Simulation summary

| Compound | Case | Theory | Remark | Core-level C 1s binding energy (from the vacuum level of the adsorbate-free surface, calibrated to one measured line) [eV] |
|---|---|---|---|---|
| bare (001) surface of monoclinic HfO₂ | C atom (in C3H10NSi; bonded to 3 H and Si; one of 3 alike) of reacted SiMe3(NHSiMe3) (split into C3H10NSi (on Hf) and C3H9Si (on O)), adsorbed at an areal density of 0.95/nm² | HSE06 ΔSCF on r2SCAN+rVV10 geometries | its lab check passed, but had no case like this; the surface is metastable, as it has a lower form; other products may be lower | 289.10 |
| a-SiO₂ carrying 2.1 trimethylsilyloxy groups and 2.1 OH per square nanometre | C atom (in C7H6O; bonded to H and 2 C; one of 5 alike) of reacted benzaldehyde (turned into C8H9O (with CH3 from the slab, on Si)), adsorbed at an areal density of 0.69/nm² | PBEsol ΔSCF on r2SCAN+rVV10 geometries | its lab check passed, but had no case like this; one small patch, and a learned potential made the glass; the surface is metastable, as it has a lower form; other products may be lower | 289.30 |